Computed values

compound	symmetry	system	functional	remark	formation energy (E_F = E_g/2) [eV]
Be4Te3Se	P-4m2, #115	V_Be center, site 2g at 0 0.5 0.61, in the growth that favours it most	r²SCAN with HSE06 band edges	further charges may be stable	0.55
Zn3P2S8	P-4n2, #118	Zn_S center, site 8i at 0.02 0.75 0.86, in the growth that favours it most	r²SCAN with HSE06 band edges	-	3.46
β-calcium tetraborate	-	V_B center, site 4b at 0.25 0.82 0.02, in the growth that favours it most	r²SCAN with HSE06 band edges	further charges may be stable	-0.17
BaSr4Au2O8	I4/mmm, #139	N_O center, in the growth that favours it most	r²SCAN with HSE06 band edges	-	4.44
Ba2AlNbO6	Fm-3m	interstitial O, in the growth that favours it most	r²SCAN with HSE06 band edges	-	3.38
Y3BiO7	P-1, #2	Zr_Y center, site 2i at 0.46 0.99 0.25, in equilibrium with the phases into which the crystal would decompose	r²SCAN with HSE06 band edges	-	-0.04
M-yttrium tantalate	-	Cl_O center, site 8f at 0.16 0.29 0.66, in the growth that favours it most	r²SCAN with HSE06 band edges	further charges may be stable	1.20
La2MgO4	I4/mmm, #139	V_O center, site 4e at 0 0 0.18, in the growth that favours it most	r²SCAN with HSE06 band edges	further charges may be stable; The perfect crystal gains by a distortion that a defect or a carrier set off in another calculation, so it is probably unstable at 0 K, and these numbers are for the undistorted form	-2.67
chalcopyrite CuBS2	-	Cr_Cu center, in the growth that favours it most	r²SCAN with HSE06 band edges	-	2.23
SrLa2O4	Fd-3m, #227	Cr_La center, in the growth that favours it most	r²SCAN with HSE06 band edges	-	2.24
aluminum sulfide (Al2S3)	I41/amd, #141	Si_Al center, site 8c at 0 0 0, in the growth that favours it most	r²SCAN with HSE06 band edges	further charges may be stable	0.73
lithium scandate (LiScO2)	I41/amd, #141	Zr_Sc center, in the growth that favours it most	r²SCAN with HSE06 band edges	further charges may be stable	-1.57